DFT results

| Crystal | Space group | System | Theory | Remark | Result | experimental value |
|---|---|---|---|---|---|---|
| HfTeH2 | R3m, rhombohedral | Sb_Te, 1 in 16 | rMS-RPBEl | doubtful: it includes the strain energy of another functional's geometry | substitution energy 1.20 eV | - |
| ZnHg3Ge2Te8 | C2 | - | HSE06 | doubtful: it includes the strain energy of another functional's geometry | E_mix (ref. Hg2GeTe4 and Zn2GeTe4, both I-4) 8.185 meV per atom | - |
| GaAgSe2O8 | C2/m, monoclinic | - | HSE06 | - | calculated largest eigenvalue gap in the neighborhood of the Fermi level 3.165 eV; calculated HOMO-LUMO gap 3.165 eV | - |
| MgCd3STe3 | R3m | (11-20) surface, 11.2 Å film | HSE06 | - | calculated minimum direct band gap 2.256 eV | - |
| ZnCd2SeTe2 | P3m1, trigonal | I_Te (site 3 of 4), 1 in 16 | vdW-DF | - | calculated largest eigenvalue gap in the neighborhood of the Fermi level 0.559 eV; calculated HOMO-LUMO gap 0.000 eV | - |
| intermetallic MgCdTaPd9 | I4/mmm, tetragonal | - | HSE06 | doubtful: it includes the strain energy of another functional's geometry | formation enthalpy -0.58 eV/atom | - |
| CuPt-ordered GaInSb2 (11-20) surface | - | 6.7 Å film | LDA | doubtful: the gap is so narrow that the bands may be crossed or inverted | calculated minimum direct band gap 0.435 eV | bulk Ga0.5In0.5Sb (alloy, F-43m): band gap = 0.43 eV |
| Zr2In9 | P-3 | neutral Zr vacancy, 33-atom cell | r2SCAN | - | density of states within about 0.4 eV of the Fermi energy 0.382 states/eV per atom | - |